P3Sr [C2/m], arsenic at the phosphorus position (As_P) (site 2 of 4), 1 in every 24 substituted / DD-RSH-CAM / computed largest gap near EF 0.927 eV / computed energy gap between occupied and unoccupied states 0.927 eV
As2Se3 [C2/m], scandium at the arsenic position (Sc_As) (6-fold site), 1 in every 12 substituted / HSE06+D3(BJ) / computed largest gap near EF 1.281 eV / computed energy gap between occupied and unoccupied states 1.281 eV; vs experiment: undoped As2Se3 (amorphous): optical gap = 1.76 eV (Tauc plot)